RbMnIO6 (space group P312), temperature: 300, mass of: Rb, mass: 39.1 / Boltzmann equation in r2SCAN+U, with Rb's mass set to 39.1 (remark: without scattering by spins) / mean lattice thermal conductivity at 300 K by the Boltzmann equation in r2SCAN+U, with one element's mass changed: 7.79 W/(m K) / lattice thermal conductivity in its best direction at 300 K by the Boltzmann equation in r2SCAN+U, with one element's mass changed: 10.88 W/(m K) / lattice thermal conductivity in its worst direction at 300 K by the Boltzmann equation in r2SCAN+U, with one element's mass changed: 1.59 W/(m K) / ratio of the best direction's lattice thermal conductivity to the worst's at 300 K by the Boltzmann equation in r2SCAN+U, with one element's mass changed: 6.83 / mean lattice thermal conductivity with one isotope of each element at 300 K by the Boltzmann equation in r2SCAN+U, with one element's mass changed: 7.82 W/(m K) / lattice thermal conductivity along a at 300 K by the Boltzmann equation in r2SCAN+U, with one element's mass changed: 10.88 W/(m K)
LaBiMn4O12 (space group P-31m), temperature: 300, mass of: La, mass: 209.0 / Boltzmann equation in r2SCAN+U, with La's mass set to 209 (remark: without scattering by spins) / mean lattice thermal conductivity at 300 K by the Boltzmann equation in r2SCAN+U, with one element's mass changed: 7.60 W/(m K) / lattice thermal conductivity in its best direction at 300 K by the Boltzmann equation in r2SCAN+U, with one element's mass changed: 9.16 W/(m K) / lattice thermal conductivity in its worst direction at 300 K by the Boltzmann equation in r2SCAN+U, with one element's mass changed: 4.49 W/(m K) / ratio of the best direction's lattice thermal conductivity to the worst's at 300 K by the Boltzmann equation in r2SCAN+U, with one element's mass changed: 2.04 / mean lattice thermal conductivity with one isotope of each element at 300 K by the Boltzmann equation in r2SCAN+U, with one element's mass changed: 7.61 W/(m K) / lattice thermal conductivity along a at 300 K by the Boltzmann equation in r2SCAN+U, with one element's mass changed: 9.16 W/(m K)
popovite (Cu5O10As2), temperature: 300, mass of: As, mass: 52.0 / Boltzmann equation in r2SCAN+U, with As's mass set to 52 (remark: without scattering by spins) / mean lattice thermal conductivity at 300 K by the Boltzmann equation in r2SCAN+U, with one element's mass changed: 2.86 W/(m K) / lattice thermal conductivity in its best direction at 300 K by the Boltzmann equation in r2SCAN+U, with one element's mass changed: 4.36 W/(m K) / lattice thermal conductivity in its worst direction at 300 K by the Boltzmann equation in r2SCAN+U, with one element's mass changed: 1.50 W/(m K) / ratio of the best direction's lattice thermal conductivity to the worst's at 300 K by the Boltzmann equation in r2SCAN+U, with one element's mass changed: 2.90 / mean lattice thermal conductivity with one isotope of each element at 300 K by the Boltzmann equation in r2SCAN+U, with one element's mass changed: 2.87 W/(m K) / lattice thermal conductivity along a at 300 K by the Boltzmann equation in r2SCAN+U, with one element's mass changed: 3.65 W/(m K)
MnWO4 (manganese tungstate) (space group P2/c), temperature: 300, mass of: Mn, mass: 183.8 / Boltzmann equation in r2SCAN+U, with Mn's mass set to 183.8 (remark: without scattering by spins) / mean lattice thermal conductivity at 300 K by the Boltzmann equation in r2SCAN+U, with one element's mass changed: 5.28 W/(m K) / lattice thermal conductivity in its best direction at 300 K by the Boltzmann equation in r2SCAN+U, with one element's mass changed: 7.67 W/(m K) / lattice thermal conductivity in its worst direction at 300 K by the Boltzmann equation in r2SCAN+U, with one element's mass changed: 3.20 W/(m K) / ratio of the best direction's lattice thermal conductivity to the worst's at 300 K by the Boltzmann equation in r2SCAN+U, with one element's mass changed: 2.40 / mean lattice thermal conductivity with one isotope of each element at 300 K by the Boltzmann equation in r2SCAN+U, with one element's mass changed: 5.29 W/(m K) / lattice thermal conductivity along a at 300 K by the Boltzmann equation in r2SCAN+U, with one element's mass changed: 5.04 W/(m K)
Au2BaO4 (space group I41/a), temperature: 300, mass of: Ba, mass: 40.1 / Boltzmann equation in r2SCAN+U, with Ba's mass set to 40.1 / mean lattice thermal conductivity at 300 K by the Boltzmann equation in r2SCAN+U, with one element's mass changed: 11.96 W/(m K) / lattice thermal conductivity in its best direction at 300 K by the Boltzmann equation in r2SCAN+U, with one element's mass changed: 14.42 W/(m K) / lattice thermal conductivity in its worst direction at 300 K by the Boltzmann equation in r2SCAN+U, with one element's mass changed: 10.74 W/(m K) / ratio of the best direction's lattice thermal conductivity to the worst's at 300 K by the Boltzmann equation in r2SCAN+U, with one element's mass changed: 1.34 / mean lattice thermal conductivity with one isotope of each element at 300 K by the Boltzmann equation in r2SCAN+U, with one element's mass changed: 11.98 W/(m K) / mean width of the phonons, as a share of their frequency, at 300 K by the Boltzmann equation in r2SCAN+U, with one element's mass changed: 1.44 %
Mg3V2O8 (space group Cmce), temperature: 300, mass of: Mg, mass: 137.0 / Boltzmann equation in r2SCAN+U+rVV10, with Mg's mass set to 137 / mean lattice thermal conductivity at 300 K by the Boltzmann equation in r2SCAN+U, with one element's mass changed: 6.65 W/(m K) / lattice thermal conductivity in its best direction at 300 K by the Boltzmann equation in r2SCAN+U, with one element's mass changed: 7.10 W/(m K) / lattice thermal conductivity in its worst direction at 300 K by the Boltzmann equation in r2SCAN+U, with one element's mass changed: 6.02 W/(m K) / ratio of the best direction's lattice thermal conductivity to the worst's at 300 K by the Boltzmann equation in r2SCAN+U, with one element's mass changed: 1.18 / mean lattice thermal conductivity with one isotope of each element at 300 K by the Boltzmann equation in r2SCAN+U, with one element's mass changed: 6.82 W/(m K) / mean width of the phonons, as a share of their frequency, at 300 K by the Boltzmann equation in r2SCAN+U, with one element's mass changed: 2.02 %
Cu11Mn13O32 (space group R3), temperature: 300, grain: 50, mass of: Cu, mass: 300.0 / Boltzmann equation in r2SCAN+U, with Cu's mass set to 300 (remark: without scattering by spins) / mean lattice thermal conductivity at 300 K by the Boltzmann equation in r2SCAN+U, with one element's mass changed: 1.75 W/(m K) / lattice thermal conductivity in its best direction at 300 K by the Boltzmann equation in r2SCAN+U, with one element's mass changed: 1.87 W/(m K) / lattice thermal conductivity in its worst direction at 300 K by the Boltzmann equation in r2SCAN+U, with one element's mass changed: 1.69 W/(m K) / ratio of the best direction's lattice thermal conductivity to the worst's at 300 K by the Boltzmann equation in r2SCAN+U, with one element's mass changed: 1.11 / mean lattice thermal conductivity with one isotope of each element at 300 K by the Boltzmann equation in r2SCAN+U, with one element's mass changed: 1.76 W/(m K) / lattice thermal conductivity along a at 300 K by the Boltzmann equation in r2SCAN+U, with one element's mass changed: 1.69 W/(m K)